First-principles data

[r²SCAN+rVV10] Er5Bi3 (Pnma): Fermi-level DOS including spin-orbit effects = 0.65 per eV per atom